| Crystal | Symmetry | Case | Theory | Result |
|---|---|---|---|---|
| AuPO4 | C2/c | temp. 300 K | DFT-r2SCAN | κ-weighted median phonon group velocity for transport along the least conductive direction 1.5 km s⁻¹; median phonon scattering time for heat-carrying modes in the direction of poorest heat conduction 24 ps |
| niobium selenide (Nb3Se4) | P6_3/m | temp. 600 K | DFT-r2SCAN | median phonon group velocity (heat-carrying modes, κ_max direction) 1.9 km s⁻¹; median τ of heat-carrying phonons along the κ_max direction 5.9 ps |
| indium sulfide (InS) | Pnnm | temp. 600 K | DFT-r2SCAN | κ-weighted median phonon group velocity for transport along the least conductive direction 1.3 km s⁻¹; median phonon scattering time for heat-carrying modes in the direction of poorest heat conduction 19 ps |
| NbS3-I | - | temp. 300 K | r2SCAN+rVV10 | κ-weighted median phonon group velocity for transport along the least conductive direction 1.5 km s⁻¹; median phonon scattering time for heat-carrying modes in the direction of poorest heat conduction 67 ps |